Computed values

| Compound | Theory | Remark | Result | experiment |
|---|---|---|---|---|
| P42/mnm TaO2(100) on R-3c Ga2O3(0001) | r2SCAN+rVV10 with HSE06 band edges | this method failed a lab check: a barrier's change between two metals on one substrate | Φ_Bn 0.279 eV; Φ_Bp 4.36 eV | - |
| Cr(110) on Li2O(110) (antifluorite structure) | r2SCAN+rVV10 with HSE06 band edges | - | Φ_Bn 2.94 eV | - |
| cubic platinum (111)/titanium dioxide (100) (P42/mnm) | r2SCAN+rVV10 with HSE06 band edges | this method failed a lab check: a barrier's change between two metals on one substrate | Φ_Bn 0.730 eV; Φ_Bp 2.64 eV | Pt on TiO2: Schottky barrier for electrons = 0.73 eV (8 nm thin film, I-V) |
| cubic scandium antimonide (100)/tetragonal barium molybdate (001), lattice match 2 | r2SCAN+rVV10 with HSE06 band edges | this method failed a lab check: a barrier's change between two metals on one substrate | Φ_Bn 0.797 eV; Φ_Bp 4.73 eV | - |
| I4/mcm Fe2B(101) on P-4m2 AlGaAs2(100) [zincblende (110)] | r2SCAN+rVV10 with HSE06 band edges | this method failed a lab check: a barrier's change between two metals on one substrate | Φ_Bn 0.774 eV; Φ_Bp 0.976 eV | - |
| cubic ScPt3 (110)/orthorhombic Bi2GeO5 (110) | r2SCAN+rVV10 with HSE06 band edges | this method failed a lab check: a barrier's change between two metals on one substrate | Φ_Bn 0.816 eV; Φ_Bp 2.72 eV | - |
| tantalum nitride (10-11) (P-6m2)/orthorhombic copper antimony disulfide (001) | r2SCAN+rVV10 with HSE06 band edges | this method failed a lab check: a barrier's change between two metals on one substrate | Φ_Bn 0.959 eV; Φ_Bp 0.680 eV | - |
| Pt(001) on HfO2(101) (tetragonal zirconia structure) | r2SCAN+rVV10 with HSE06 band edges | - | Φ_Bn 3.14 eV | Pt on HfO2: Schottky barrier for electrons = 3.3 eV (film, from band gap minus valence band offset, XPS) |
| cubic platinum (111)/rhombohedral lithium cobalt oxide (0001) | r2SCAN+rVV10 with HSE06 band edges | this method failed a lab check: a barrier's change between two metals on one substrate | Φ_Bn 2.51 eV; Φ_Bp 1.75 eV | - |
| cubic silver (110)/tetragonal neodymium oxytelluride (103) | r2SCAN+rVV10 with HSE06 band edges | this method failed a lab check: a barrier's change between two metals on one substrate; 4f levels left out | Φ_Bn 0.651 eV; Φ_Bp 1.52 eV | - |
| cubic LaCd (110)/cubic cadmium telluride (110) | r2SCAN+rVV10 with HSE06 band edges | this method failed a lab check: a barrier's change between two metals on one substrate | Φ_Bn 0.0919 eV; Φ_Bp 1.20 eV | - |
| R-3m Pt2Te3(0001) on F-43m BeTe(110) | r2SCAN+rVV10 with HSE06 band edges | this method failed a lab check: a barrier's change between two metals on one substrate | Φ_Bn 1.45 eV; Φ_Bp 0.935 eV | - |
| copper (111) on top of Zr-ended calcium zirconate (010) (orthorhombic perovskite type) | r2SCAN+rVV10 with HSE06 band edges | - | Φ_Bn 2.21 eV | - |
| tetragonal Hf2Ge (101)/gallium selenide (0001) (P63/mmc) | r2SCAN+rVV10 with HSE06 band edges | this method failed a lab check: a barrier's change between two metals on one substrate | Φ_Bn 0.412 eV; Φ_Bp 1.38 eV | - |
| iridium/cadmium selenide (10-10) metal-semiconductor junction | r2SCAN with HSE06 band edges | this method failed a lab check: a barrier's change between two contacts on one III–V crystal; this method failed a lab check: a barrier's change between two nitrides or other such compounds on Si or Ge | Φ_Bn -0.270 eV; Φ_Bp 1.68 eV | - |
| rhombohedral HgIn (01-12)/cubic rubidium sulfide (111) | r2SCAN+rVV10 with HSE06 band edges | this method failed a lab check: a barrier's change between two metals on one substrate | Φ_Bn 1.06 eV; Φ_Bp 1.90 eV | - |